First-principles data

KInSTe (#25); revPBE; energy of formation -0.78 eV/atom
Pb4As2S5Te2 (#166); vdW-DF-cx (remark: doubtful: it includes the strain energy of another functional's geometry); energy of formation -0.42 eV/atom
Ni5AgSn2 (#38); vdW-DF-cx; energy of formation -0.02 eV/atom
ScGe2SbSe5 (P3m1); r2SCAN (remark: doubtful: it includes the strain energy of another functional's geometry); energy of formation -0.67 eV/atom
MnBiTe3 (#12); SevenNet-0 (machine-learned potential) (remark: doubtful: it includes the strain energy of another functional's geometry); energy of formation -0.13 eV/atom
Ta5MoC6 (C2/m); PBEsol; energy of formation -0.55 eV/atom
GeSiC2 (P-6m2); MACE-MPA-0 (machine-learned potential) (remark: doubtful: it includes the strain energy of another functional's geometry); energy of formation 0.61 eV/atom
RuCoNiGe6 (#156); PBE; energy of formation -0.11 eV/atom
ordered Cd0.875Hg0.125Se (#156); PBEsol; energy of formation -0.51 eV/atom
NbTiO4 (P4/mmm); LAK (remark: doubtful: it includes the strain energy of another functional's geometry); energy of formation -2.82 eV/atom
VHf7Si8 (#47); r2SCAN; energy of formation -0.40 eV/atom
Ba2NiGe3 (#70); PBE; energy of formation -0.53 eV/atom